Simulation summary

With DFT-PBEsol, we obtain for the band of the N-C stretch of CH3 bonded to N (mixed with the N-C stretch of CH2 bonded to C and N; the higher in wavenumber of 2 such; one mode per cell) at the reacting site before the step (O)2Hf(NEtMe)2* + H2O → (O)2Hf(NEtMe)(OH)* + HNEtMe (earlier: Hf(NEtMe)4 binds at O-H and loses NEtMe as HNEtMe, then the grafted group loses NEtMe as HNEtMe to another O-H) on amorphous SiO2 with 4.1 OH per nm² (1.5 nm² cell) (remark: not checked against measurements; one small patch, and a learned potential made the glass) an out-of-plane IR intensity per cell of 16 km/mol. With rev-vdW-DF2, we obtain for the band of the in-plane vibration of H bonded to three Mo (mixed with the up-and-down vibration of H bonded to three Mo; 2 modes per cell) at the reacting site after the step NH2* → NH* + H* (earlier: NH2 is adsorbed alone) on bare Mo(110) (1.1 nm² cell) (remark: not checked against measurements; the product may have lower forms) an out-of-plane IR intensity per cell of 0.2 km/mol. With DFT-PBEsol, we obtain for the band of the Ga-O stretch of OH bonded to Ga and Mo (one mode per cell) at the reacting site before the step O-MoO2Cl* + H2O → O-MoO2(OH)* + HCl (earlier: MoO2Cl2 binds at O-H and loses Cl as HCl) on amorphous InGaZnO4 with 6.9 OH per nm² (1.2 nm² cell) (remark: not checked against measurements; one small patch, and a learned potential made the glass; rough, from few k-points) an absolute IR intensity A per cell (E ∥ surface, both directions summed) of 100 km/mol. Calculations on the band of the wag of NH2 bonded to Si (2 modes per cell) at the reacting site before the step N-H* + Hf(NEtMe)4 → N-Hf(NEtMe)3* + HNEtMe on NH₂/H-terminated Si(100)-(2×1) (one of each per dimer, all NH₂ on the same side of the dimer row) (A_cell = 1.2 nm²) with DFT-PBEsol (remark: not checked against measurements; rough, from few k-points) yield an absolute IR intensity A per cell (E ∥ surface, both directions summed) of 450 km/mol. With rev-vdW-DF2, we obtain for the band of the antisymmetric C-H stretch of CH3 bonded to C (the higher in wavenumber of 2 such; one mode per cell) at the reacting site after the step ZnEt2 → ZnEt* + Et* on Ru(0001), with a quarter layer of O in hcp hollows (2×2) (1.0 nm² cell) (remark: not checked against measurements; the product may have lower forms) an out-of-plane IR intensity per cell of 0.1 km/mol. With DFT-PBEsol, we obtain for the band of the antisymmetric C-H stretch of CH2 bonded to C and S (mixed with the antisymmetric C-H stretch of CH3 bonded to C; one mode per cell) at the reacting site after the step EtSH → SEt* + H* (EtSH dissociates at a bond to H) on clean Co(0001) surface (A_cell = 0.8 nm²) (remark: not checked against measurements; the product may have lower forms) an out-of-plane IR intensity per cell of 0.0 km/mol. Calculations on the band of the twist of NH2 bonded to Hf and Si (mixed with the rock of NH2 bonded to Hf and Si; one mode per cell) at the reacting site before the step N-Hf(NH2)(NEtMe)2* + NH3 → N-Hf(NH2)2(NEtMe)* + HNEtMe (earlier: Hf(NEtMe)4 binds at N-H and loses NEtMe as HNEtMe, then NH3 replaces the grafted group's NEtMe with NH2, releasing HNEtMe) on β-Si₃N₄(0001) with 6.0 NH₂/nm² and 6.0 NH/nm² (A_cell = 1.5 nm²) with rev-vdW-DF2 (remark: not checked against measurements) yield an out-of-plane IR intensity per cell of 0.0 km/mol. With DFT-PBEsol, we obtain for the band of the Al-O stretch of OH bonded to Al and Hf (mixed with the bend of OH bonded to Al and Hf; one mode per cell) at the reacting site after the step O-H* + AlMe3 → O-AlMe2* + CH4 on (1̄11) facet of monoclinic HfO₂ hydroxylated to 2.3 terminal and 2.3 bridging OH sites per nm² (A_cell = 1.3 nm²) (remark: not checked against measurements; the product may have lower forms) an out-of-plane IR intensity per cell of 7.5 km/mol.